Compound, Space group, Case, Functional, Remark, Result, lab value
MgO(11-20) surface, P63mc, 6.5 Å thick film, DFT-LDA, -, valence band maximum below the vacuum level 5.92 eV, MgO (Fm-3m): ionisation energy = 9.1 eV (UPS)
Ga2Al4N3P3, P3m1, "Sn substituting for P (next to 4 Ga), 1 in 12", r²SCAN, -, unit cell dimension a 3.499 Å; c lattice constant 17.37 Å; average distance from the dopant site to its 4 nearest neighbors 2.494 Å; relative change in volume per atom 1.345 %, -
TiV3(001) surface, Cmcm, 6.3 Å thick film, HSE, -, electronic density of states near the Fermi level (within about 0.2 eV) 0.762 states/eV per atom, -
Ba4Ru3O10, Cmce, "phosphorus incorporated on the oxygen sublattice (PO) (site 1 of 4), 1/20 substitution", r²SCAN, -, substitution energy E_sub 4.38 eV, -
Ti2W2C3(110) surface, C2/m, 8.7 Å thick film, r²SCAN, -, surface formation energy 3.11 J/m², -
Fr4K2I3Cl3, P-3m1, -, r²SCAN, -, atomic volume 47.4 Å³/atom, -
Mn4Ir7Ge6, Im-3m, "iron incorporated on the manganese sublattice (FeMn), 1/8 substitution", r²SCAN, not the ground state, electronic density of states near the Fermi level (within about 0.4 eV) 0.475 states/eV per atom; spin polarisation in the vicinity of the Fermi level 3.43 %; total spin moment m_s of the cell 36.95 μB; maximum local spin moment 4.293 μB, -
Ca3Ga4Al2(010) surface, C2/m, 6.6 Å thick film, r2SCAN+SOC, doubtful: it includes the strain energy of another functional's geometry, surface formation energy 1.04 J/m², -
La8SbP3Te4, R-3m, "neutral lanthanum-site vacancy (VLa) (next to 2 P, 1 Sb and 3 Te), vs. pure elements, 32 atoms/cell", GGA-PBEsol, -, defect formation energy 3.55 eV, -
Fr2LiYAt6, Fm-3m, -, GGA-PBEsol, -, calculated largest energy gap near the Fermi level 2.535 eV; calculated energy separation between the highest filled and lowest empty states 2.535 eV, -
Ni4ZnO5(001) surface, Immm, 14.6 Å thick film, HSE, not the ground state, CBM depth below vacuum 3.26 eV, -
Ca2Pd2CuGe3, Pm, -, r2SCAN+D3(BJ), -, electronic density of states near the Fermi level (within about 0.4 eV) 0.512 states/eV per atom, -
ScIn2S4, Imma, -, BEEF-vdW, -, electronic density of states near the Fermi level (within about 0.4 eV) 0.420 states/eV per atom, -
ZnHgGe2P3As, P1, -, GGA-PBEsol, -, aggregate shear-wave velocity V_S 2.720 km/s; Θ_D (elastic) 323.4 K, -
Zr2CoGa, P21/m, "(110) surface, 9.1 Å film", r2SCAN+rVV10, doubtful: it includes the strain energy of another functional's geometry, surface formation energy 2.34 J/m², -
Ta3W3Mo(11-20) surface, R3m, 4.5 Å thick film, HSE, -, electronic density of states near the Fermi level (within about 0.2 eV) 0.869 states/eV per atom, -
Mg2Zn4S3Se3, Cm, "neutral zinc-site vacancy (VZn) (site 4 of 4), vs. pure elements, 24 atoms/cell", SCAN+rVV10, doubtful: it includes the strain energy of another functional's geometry, defect formation energy 3.85 eV, -
Ba3SrPt2O9, P-3m1, "calcium incorporated on the barium sublattice (CaBa) (9-fold site), 1/6 substitution", r²SCAN, -, substitution energy E_sub 1.01 eV, -
Cr4GeC2As(11-20) surface, P-6m2, 7.3 Å thick film, GGA-PBEsol, -, spin polarisation in the vicinity of the Fermi level -3.71 %; maximum local spin moment 1.504 μB, -
Cd2Zn2SSe3, Amm2, "tellurium incorporated on the selenium sublattice (TeSe) (site 2 of 2), 1/12 substitution", DFT-LDA, -, calculated largest energy gap near the Fermi level 0.492 eV; calculated energy separation between the highest filled and lowest empty states 0.492 eV, -
Rh4Ni(001) surface, I4/mmm, 18.2 Å thick film, r²SCAN, -, electronic density of states near the Fermi level (within about 0.2 eV) 1.531 states/eV per atom, -
Rb2HgGeSe4, I-4, -, mBEEF, -, electron effective mass m* 0.40 mₑ, -
YZnGa2, P4/mmm, -, LDA (VWN), -, electronic density of states near the Fermi level (within about 0.4 eV) 0.366 states/eV per atom, -
Ti3Zn2N, P4132, "(001) surface, 5.1 Å film", GGA-PBEsol, -, electron work function 3.76 eV, -
MgPt3O6, Cmmm, "lithium incorporated on the magnesium sublattice (LiMg), 1/4 substitution", r²SCAN, -, substitution energy E_sub 2.34 eV, -
Cu3VSe2S2, Cmm2, -, r²SCAN, -, ΔE_mix vs. P-43m Cu3VSe4 and P-43m Cu3VS4 -2.27 meV per atom, -
Ge9C(11-20) surface, R3m, 3.9 Å thick film, HSE, -, calculated minimum direct band gap 1.142 eV, -
IrRhNi2Al4(110) surface, P4/mmm, 4.1 Å thick film, N12, doubtful, electronic density of states near the Fermi level (within about 0.2 eV) 0.502 states/eV per atom, -
SrLaAsSe, R3m, "bismuth incorporated on the selenium sublattice (BiSe), 1/7 substitution", r2SCAN0, -, maximum local spin moment 0.304 μB, -
β1-K2UF6(10-10) surface, -, 5.7 Å thick film, HSE, -, maximum local spin moment 1.689 μB, -
ordered Si1.5Ge0.5C, Pmn21, -, r²SCAN, -, unit cell dimension a 3.121 Å; unit-cell edge length b 10.79 Å; c lattice constant 4.567 Å; calculated density 3.904 g cm⁻³; average nearest-neighbor distance ⟨d_NN⟩ 1.977 Å; minimum nearest-neighbour distance 1.890 Å, -
MnCO3, P2/c, -, HSE, not the ground state, calculated largest energy gap near the Fermi level 4.767 eV; calculated energy separation between the highest filled and lowest empty states 4.767 eV; maximum local spin moment 4.460 μB, "MnCO3 (calcite, R-3c): ordered moment = 5 μB (for Mn)"